First-principles data

compound, space group, system, functional, remark, result
hafnon (hafnium silicate), -, "B on the Si site, net spin 2 μB at charge +1 and 1 μB at charge 0", DD-r2SCAN, the same atoms are lower as another defect; such values missed their lab check, "Franck–Condon relaxation energy in charge state +1 after a vertical transition from charge state 0 1.46 eV; HR factor, q = +1, starting at the q = 0 geometry 33; effective mode energy in charge state +1, one-dimensional +1/0 configuration coordinate 38 meV; Franck–Condon relaxation energy in charge state 0 after a vertical transition from charge state +1 1.58 eV; HR factor, q = 0, starting at the q = +1 geometry 41; effective mode energy in charge state 0, one-dimensional +1/0 configuration coordinate 33 meV"
monoclinic hafnium oxide, P2₁/c, "Lu on the Hf site complexed with In on the Hf site, net spin 1 μB at charge -1 and 0 μB at charge -2, in a metastable form at charge -2", HISS, one charge is never the lowest (negative U); the pair isn't bound at some charges; such values missed their lab check, "Franck–Condon relaxation energy in charge state -1 after a vertical transition from charge state -2 1.33 eV; HR factor, q = -1, starting at the q = -2 geometry 42; effective mode energy in charge state -1, one-dimensional -1/-2 configuration coordinate 27 meV; Franck–Condon relaxation energy in charge state -2 after a vertical transition from charge state -1 1.42 eV; HR factor, q = -2, starting at the q = -1 geometry 43; effective mode energy in charge state -2, one-dimensional -1/-2 configuration coordinate 29 meV"
α-Al2O3, R-3c, "Ge on Al's site, net spin 0 μB at charge +1 and 1 μB at charge 0", HISS, one charge is never the lowest (negative U); such values missed their lab check, "Franck–Condon relaxation energy in charge state +1 after a vertical transition from charge state 0 2.24 eV; HR factor, q = +1, starting at the q = 0 geometry 30; effective mode energy in charge state +1, one-dimensional +1/0 configuration coordinate 69 meV; Franck–Condon relaxation energy in charge state 0 after a vertical transition from charge state +1 2.27 eV; HR factor, q = 0, starting at the q = +1 geometry 33; effective mode energy in charge state 0, one-dimensional +1/0 configuration coordinate 64 meV"
α-gallium nitride, -, "As on the N site complexed with As on the N site, net spin 0 μB at charge +2 and 1 μB at charge +1", r²SCAN, such values missed their lab check, "Franck–Condon relaxation energy in charge state +2 after a vertical transition from charge state +1 0.65 eV; HR factor, q = +2, starting at the q = +1 geometry 25; effective mode energy in charge state +2, one-dimensional +2/+1 configuration coordinate 21 meV; Franck–Condon relaxation energy in charge state +1 after a vertical transition from charge state +2 0.89 eV; HR factor, q = +1, starting at the q = +2 geometry 40; effective mode energy in charge state +1, one-dimensional +2/+1 configuration coordinate 20 meV"
β-gallium oxide, C2/m, "O vacancy complexed with C on the O site, on the O site with 3 Ga neighbours at a mean 1.91 Å and the O site with 4 Ga neighbours at a mean 2.01 Å, net spin 1 μB at charge +1 and 0 μB at charge 0, in a metastable form at charge +1", HSE06, one charge is never the lowest (negative U); such values missed their lab check, "Franck–Condon relaxation energy in charge state +1 after a vertical transition from charge state 0 1.17 eV; HR factor, q = +1, starting at the q = 0 geometry 32; effective mode energy in charge state +1, one-dimensional +1/0 configuration coordinate 31 meV; Franck–Condon relaxation energy in charge state 0 after a vertical transition from charge state +1 1.33 eV; HR factor, q = 0, starting at the q = +1 geometry 32; effective mode energy in charge state 0, one-dimensional +1/0 configuration coordinate 37 meV"
rhombohedral perovskite lanthanum aluminate, -, "N on the O site, net spin 0 μB at charge +3 and 1 μB at charge +2, in a metastable form at charge +2", HSE06, it has rearranged away from the named sites; one charge is never the lowest (negative U); from an extrapolated curve; such values missed their lab check, "Franck–Condon relaxation energy in charge state +2 after a vertical transition from charge state +3 1.23 eV; HR factor, q = +2, starting at the q = +3 geometry 35"
bixbyite indium oxide, Ia3̄, "Os on the In site, on the In site with 6 O neighbours at a mean 2.19 Å, net spin 2 μB at charge +3 and 3 μB at charge +2, in a metastable form at charge +2", r²SCAN, such values missed their lab check, "Franck–Condon relaxation energy in charge state +3 after a vertical transition from charge state +2 0.78 eV; HR factor, q = +3, starting at the q = +2 geometry 21; effective mode energy in charge state +3, one-dimensional +3/+2 configuration coordinate 32 meV; Franck–Condon relaxation energy in charge state +2 after a vertical transition from charge state +3 0.92 eV; HR factor, q = +2, starting at the q = +3 geometry 24; effective mode energy in charge state +2, one-dimensional +3/+2 configuration coordinate 33 meV"
monoclinic ZrO2, P21/c, "Ag on Zr's site, net spin 0 μB at charge +1 and 1 μB at charge 0", HISS, the same atoms are lower as another defect; the spin is unsure; one charge is never the lowest (negative U); from an extrapolated curve; such values missed their lab check, Franck–Condon relaxation energy in charge state +1 after a vertical transition from charge state 0 4.36 eV
4H-SiC, P63mc, "Be on Si's site next to Ti on Si's site, on the hexagonal site of Si and the quasi-cubic site of Si, net spin 1 μB at charge -1 and 0 μB at charge -2", HSE06, such values missed their lab check, "Franck–Condon relaxation energy in charge state -1 after a vertical transition from charge state -2 0.39 eV; HR factor, q = -1, starting at the q = -2 geometry 6.6; effective mode energy in charge state -1, one-dimensional -1/-2 configuration coordinate 52 meV; Franck–Condon relaxation energy in charge state -2 after a vertical transition from charge state -1 0.71 eV; HR factor, q = -2, starting at the q = -1 geometry 9.2; effective mode energy in charge state -2, one-dimensional -1/-2 configuration coordinate 74 meV"
α-quartz silica, P3₂21, "Cu interstitial defect complexed with C on the O site, net spin 1 μB at charge 0 and 0 μB at charge -1, in a metastable form at charge -1", HISS, such values missed their lab check, "Franck–Condon relaxation energy in charge state 0 after a vertical transition from charge state -1 1.08 eV; HR factor, q = 0, starting at the q = -1 geometry 22; effective mode energy in charge state 0, one-dimensional 0/-1 configuration coordinate 38 meV; Franck–Condon relaxation energy in charge state -1 after a vertical transition from charge state 0 1.05 eV; HR factor, q = -1, starting at the q = 0 geometry 22; effective mode energy in charge state -1, one-dimensional 0/-1 configuration coordinate 37 meV"
zinc-blende indium phosphide, -, "Ge on the P site, net spin 1 μB at charge 0 and 0 μB at charge -1", r²SCAN, from an extrapolated curve; such values missed their lab check, "Franck–Condon relaxation energy in charge state 0 after a vertical transition from charge state -1 0.07 eV; HR factor, q = 0, starting at the q = -1 geometry 4.3"
diamond cubic silicon, Fd3̄m, "C interstitial defect complexed with In at a substitutional site, net spin 1 μB at charge 0 and 0 μB at charge -1", r²SCAN, such values missed their lab check, "Franck–Condon relaxation energy in charge state 0 after a vertical transition from charge state -1 0.08 eV; HR factor, q = 0, starting at the q = -1 geometry 2.7; effective mode energy in charge state 0, one-dimensional 0/-1 configuration coordinate 29 meV; Franck–Condon relaxation energy in charge state -1 after a vertical transition from charge state 0 0.08 eV; HR factor, q = -1, starting at the q = 0 geometry 2.7; effective mode energy in charge state -1, one-dimensional 0/-1 configuration coordinate 30 meV"
cubic scandium oxide, Ia3̄, "Zr on the Sc site, on the Sc site with 6 O neighbours at a mean 2.12 Å, net spin 1 μB at charge 0 and 0 μB at charge -1", r²SCAN, one charge is never the lowest (negative U); from an extrapolated curve; such values missed their lab check, "Franck–Condon relaxation energy in charge state -1 after a vertical transition from charge state 0 0.73 eV; HR factor, q = -1, starting at the q = 0 geometry 15"
antiferrodistortive strontium titanate, -, "Hg on the Ti site, net spin 1 μB at charge +1 and 0 μB at charge 0, in a metastable form at charge +1", HISS, one charge is never the lowest (negative U); depends on the cell's size; may include a distortion of the host itself; such values missed their lab check, "Franck–Condon relaxation energy in charge state +1 after a vertical transition from charge state 0 1.10 eV; HR factor, q = +1, starting at the q = 0 geometry 25; effective mode energy in charge state +1, one-dimensional +1/0 configuration coordinate 36 meV; Franck–Condon relaxation energy in charge state 0 after a vertical transition from charge state +1 1.21 eV; HR factor, q = 0, starting at the q = +1 geometry 27; effective mode energy in charge state 0, one-dimensional +1/0 configuration coordinate 38 meV"
wurtzite aluminum nitride, P6₃mc, "N vacancy complexed with Si on the Al site, net spin 1 μB at charge +1 and 0 μB at charge 0", HSE06, such values missed their lab check, "Franck–Condon relaxation energy in charge state +1 after a vertical transition from charge state 0 0.80 eV; HR factor, q = +1, starting at the q = 0 geometry 16; effective mode energy in charge state +1, one-dimensional +1/0 configuration coordinate 44 meV; Franck–Condon relaxation energy in charge state 0 after a vertical transition from charge state +1 0.76 eV; HR factor, q = 0, starting at the q = +1 geometry 14; effective mode energy in charge state 0, one-dimensional +1/0 configuration coordinate 46 meV"
cubic diamond (carbon), -, "O at a substitutional site complexed with Be at a substitutional site, net spin 1 μB at charge +1 and 0 μB at charge 0", r²SCAN, such values missed their lab check, "Franck–Condon relaxation energy in charge state +1 after a vertical transition from charge state 0 0.14 eV; HR factor, q = +1, starting at the q = 0 geometry 1.4; effective mode energy in charge state +1, one-dimensional +1/0 configuration coordinate 100 meV; Franck–Condon relaxation energy in charge state 0 after a vertical transition from charge state +1 0.25 eV; HR factor, q = 0, starting at the q = +1 geometry 2.1; effective mode energy in charge state 0, one-dimensional +1/0 configuration coordinate 117 meV"
zinc-blende gallium phosphide, -, "Ga vacancy, net spin 3 μB at charge 0 and 2 μB at charge -1", HISS, the spin is unsure; such values missed their lab check, "Franck–Condon relaxation energy in charge state 0 after a vertical transition from charge state -1 0.28 eV; HR factor, q = 0, starting at the q = -1 geometry 20; effective mode energy in charge state 0, one-dimensional 0/-1 configuration coordinate 13 meV; Franck–Condon relaxation energy in charge state -1 after a vertical transition from charge state 0 0.39 eV; HR factor, q = -1, starting at the q = 0 geometry 21; effective mode energy in charge state -1, one-dimensional 0/-1 configuration coordinate 18 meV"
zinc-blende ZnSe, -, "Au on the Zn site, net spin 1 μB at charge 0 and 0 μB at charge -1", HISS, such values missed their lab check, "Franck–Condon relaxation energy in charge state 0 after a vertical transition from charge state -1 0.23 eV; HR factor, q = 0, starting at the q = -1 geometry 16; effective mode energy in charge state 0, one-dimensional 0/-1 configuration coordinate 13 meV; Franck–Condon relaxation energy in charge state -1 after a vertical transition from charge state 0 0.26 eV; HR factor, q = -1, starting at the q = 0 geometry 16; effective mode energy in charge state -1, one-dimensional 0/-1 configuration coordinate 14 meV"
ZrSiO4, I41/amd, "vacancy of O, net spin 0 μB at charge 0 and 1 μB at charge -1", r²SCAN, from an extrapolated curve; such values missed their lab check, "Franck–Condon relaxation energy in charge state -1 after a vertical transition from charge state 0 0.60 eV; HR factor, q = -1, starting at the q = 0 geometry 13"
zinc-blende ZnS, F-43m, "vacancy of S, net spin 0 μB at charge +2 and 1 μB at charge +1", DD-r2SCAN, one charge is never the lowest (negative U); such values missed their lab check, "Franck–Condon relaxation energy in charge state +2 after a vertical transition from charge state +1 1.10 eV; HR factor, q = +2, starting at the q = +1 geometry 84; effective mode energy in charge state +2, one-dimensional +2/+1 configuration coordinate 12 meV; Franck–Condon relaxation energy in charge state +1 after a vertical transition from charge state +2 0.94 eV; HR factor, q = +1, starting at the q = +2 geometry 70; effective mode energy in charge state +1, one-dimensional +2/+1 configuration coordinate 13 meV"
A-type lanthanum oxide, -, "Co on the La site, net spin 6 μB at charge +2 and 5 μB at charge +1", HSE06, the same atoms are lower as another defect; the spin is unsure; from an extrapolated curve; such values missed their lab check, "Franck–Condon relaxation energy in charge state +2 after a vertical transition from charge state +1 1.00 eV; HR factor, q = +2, starting at the q = +1 geometry 38"
HZO, Pc, "N on the O site, on the O site with 2 Hf + 2 Zr neighbours at a mean 2.19 Å, net spin 1 μB at charge +4 and 0 μB at charge +3", HISS, it has rearranged away from the named sites; one charge is never the lowest (negative U); such values missed their lab check, "Franck–Condon relaxation energy in charge state +4 after a vertical transition from charge state +3 1.52 eV; HR factor, q = +4, starting at the q = +3 geometry 42; effective mode energy in charge state +4, one-dimensional +4/+3 configuration coordinate 32 meV; Franck–Condon relaxation energy in charge state +3 after a vertical transition from charge state +4 1.62 eV; HR factor, q = +3, starting at the q = +4 geometry 42; effective mode energy in charge state +3, one-dimensional +4/+3 configuration coordinate 35 meV"
beta-Si3N4, P63/m, "Ti on Si's site next to interstitial H, net spin 0 μB at charge -1 and 1 μB at charge -2", HSE06, such values missed their lab check, "Franck–Condon relaxation energy in charge state -1 after a vertical transition from charge state -2 0.78 eV; HR factor, q = -1, starting at the q = -2 geometry 11; effective mode energy in charge state -1, one-dimensional -1/-2 configuration coordinate 59 meV; Franck–Condon relaxation energy in charge state -2 after a vertical transition from charge state -1 0.77 eV; HR factor, q = -2, starting at the q = -1 geometry 11; effective mode energy in charge state -2, one-dimensional -1/-2 configuration coordinate 57 meV"
IGZO, P2/m, "W on the In site complexed with Sn on the Ga site, with its cations ordered, on the In site with 6 O neighbours at a mean 2.19 Å, net spin 1 μB at charge +3 and 2 μB at charge +2", HSE06, the same atoms are lower as another defect; the pair isn't bound at some charges; such values missed their lab check, "Franck–Condon relaxation energy in charge state +3 after a vertical transition from charge state +2 0.94 eV; HR factor, q = +3, starting at the q = +2 geometry 26; effective mode energy in charge state +3, one-dimensional +3/+2 configuration coordinate 31 meV; effective mode energy in charge state +2, one-dimensional +3/+2 configuration coordinate 30 meV; free-to-bound emission linewidth at 0 K (hole capture in charge state +2) 0.45 eV"
zinc-blende GaAs, F-43m, "Te on As's site next to a vacancy of As, net spin 0 μB at charge +2 and 1 μB at charge +1", r²SCAN, one charge is never the lowest (negative U); such values missed their lab check, Franck–Condon relaxation energy in charge state +2 after a vertical transition from charge state +1 0.41 eV; Franck–Condon relaxation energy in charge state +1 after a vertical transition from charge state +2 0.45 eV
magnesium oxide, Fm3̄m, "Ti on the Mg site, net spin 0 μB at charge +2 and 1 μB at charge +1", DD-r2SCAN, such values missed their lab check, "Franck–Condon relaxation energy in charge state +2 after a vertical transition from charge state +1 1.38 eV; HR factor, q = +2, starting at the q = +1 geometry 17; effective mode energy in charge state +2, one-dimensional +2/+1 configuration coordinate 79 meV; Franck–Condon relaxation energy in charge state +1 after a vertical transition from charge state +2 1.42 eV; HR factor, q = +1, starting at the q = +2 geometry 18; effective mode energy in charge state +1, one-dimensional +2/+1 configuration coordinate 76 meV"
α-calcium fluoride, -, "H interstitial defect, net spin 0 μB at charge +1 and 1 μB at charge 0", HSE06, one charge is never the lowest (negative U); from an extrapolated curve; such values missed their lab check, Franck–Condon relaxation energy in charge state 0 after a vertical transition from charge state +1 6.40 eV
anatase titanium dioxide, -, "Fe on the Ti site, net spin 4 μB at charge +2 and 3 μB at charge +1", r²SCAN, the same atoms are lower as another defect; the spin is unsure; from an extrapolated curve; such values missed their lab check, "Franck–Condon relaxation energy in charge state +2 after a vertical transition from charge state +1 0.63 eV; HR factor, q = +2, starting at the q = +1 geometry 14"
rutile GeO2, P42/mnm, "Cr on Ge's site, net spin 1 μB at charge +1 and 2 μB at charge 0", r²SCAN, one charge would lose its carrier to a band; from an extrapolated curve; such values missed their lab check, "Franck–Condon relaxation energy in charge state +1 after a vertical transition from charge state 0 0.65 eV; HR factor, q = +1, starting at the q = 0 geometry 8.7"
ceria (CeO2), Fm-3m, "Sc on Ce's site, net spin 1 μB at charge 0 and 0 μB at charge -1", r²SCAN, from an extrapolated curve; such values missed their lab check, "Franck–Condon relaxation energy in charge state 0 after a vertical transition from charge state -1 0.68 eV; HR factor, q = 0, starting at the q = -1 geometry 21"
diamond-cubic Ge, Fd-3m, "N on Ge's site next to Sn on Ge's site, net spin 1 μB at charge 0 and 0 μB at charge -1", HSE06, from an extrapolated curve; such values missed their lab check, Franck–Condon relaxation energy in charge state 0 after a vertical transition from charge state -1 0.53 eV
wurtzite zinc oxide, P6₃mc, "Zn vacancy complexed with Cu on the Zn site, net spin 3 μB at charge 0 and 2 μB at charge -1", DD-r2SCAN, a lower electronic state was found; such values missed their lab check, "Franck–Condon relaxation energy in charge state 0 after a vertical transition from charge state -1 0.77 eV; HR factor, q = 0, starting at the q = -1 geometry 25; effective mode energy in charge state 0, one-dimensional 0/-1 configuration coordinate 26 meV; Franck–Condon relaxation energy in charge state -1 after a vertical transition from charge state 0 0.98 eV; HR factor, q = -1, starting at the q = 0 geometry 28; effective mode energy in charge state -1, one-dimensional 0/-1 configuration coordinate 32 meV"